First-principles data

Within r²SCAN+rVV10, the band of the In-O stretch of OH bonded to In (one mode per cell) at the reacting site after the step In-O-H* + HfCl4 → In-O-HfCl3* + HCl (earlier: InMe3 binds at O-H and loses Me as CH4, then H2O replaces the grafted group's Me with OH, releasing CH4 (twice)) on α-cristobalite SiO2(101) with 4.9 single silanols per nm² (1.6 nm² cell) (remark: the product may have lower forms) is found to have a mean length of the stretching bonds of 1.997 Å and a Cartesian force constant between the bond's two atoms (along the bond) of 15.8 eV/Å².